Computed values

formula; space group; system; theory; remark; result; expt.
Fe1 P1 S1; No. 14; -; r2SCAN; -; volume 13.0 Å3/atom; -
Ag1 B1 S1 Se1; No. 24; -; r²SCANh; -; "calculated minimum direct energy gap 2.85 eV; D_calc 5.46 g/cm^3; E_compound − E_competing phases 64 meV/atom"; -
Co3 Mn1; No. 225; -; r2SCAN; -; "shear modulus of elasticity 101 GPa; modulus of elasticity in tension 256 GPa"; -
C2 Na1 O6 Sc1; No. 115; -; r2SCAN; -; calculated band-gap energy 5.28 eV; -
Li4Ni3F12; P-1; -; r²SCAN+U; -; volume 9.9 Å3/atom; -
H7 N1 Si2; No. 4; -; r²SCAN+D4; -; magnetic moment per atom 0.00 μB/atom; -
Gd2Ir6Cu6Zn5; R-3m; -; r2SCAN; -; enthalpy of formation -0.30 eV/atom; -
Bi2 Cl1 O4 Sm1; No. 123; -; PBE; 4f levels left out; calculated band-gap energy 1.34 eV; -
Br2 Gd2 S1; No. 166; -; r²SCAN+rVV10; -; volume 26.5 Å3/atom; -
Ag1 In1 P2 Se6; No. 163; start: r²SCAN; G₀W₀@r²SCAN; -; "minimum direct G0W0 band gap (r2SCAN starting point) 1.67 eV; energy difference between the lowest direct and fundamental quasiparticle gaps (G₀W₀, r²SCAN starting point) 0.11 eV"; -
Ni3 Os3 W2; No. 6; -; PBE; -; magnetic moment per atom 0.00 μB/atom; -
orthorhombic YFeO3; Pnma; -; r²SCAN+U; -; enthalpy of formation -2.87 eV/atom; -
As1 Cd1 K1; No. 194; -; DD-RSH-CAM with spin-orbit coupling; -; calculated band-gap energy 0.53 eV; -
Sn (tin); No. 96; -; r2SCAN; -; calculated minimum direct energy gap 0.30 eV; Sn (α, Fd-3m): band gap = 0.0 eV (300 K)
CaSO₄·2H₂O gypsum; -; -; r²SCAN+rVV10; -; "D_calc 2.39 g/cm^3; E_compound − E_competing phases 2 meV/atom; cohesion energy 4.40 eV/atom"; density = 2.3 g/cm³ (alabaster)
Co1 Si2 Y1; No. 63; -; r²SCAN+rVV10; -; "D_calc 5.30 g/cm^3; E_compound − E_competing phases -3 meV/atom; cohesion energy 5.51 eV/atom; DOS(E_F) 0.44 per eV per atom"; -